We ran r2SCAN+rVV10 on the BaSnO3 (110)/In2Se3 (10-10) interface and found that its work of separation is 0.71 J/m², its shortest distance across is 1.85 Å and its interface dipole is -0.50 eV.